A15 Mo₃Ge, point defect Rh(Mo), 1 in 24 by DFT (r2SCAN) -> energy of substitution 0.7 eV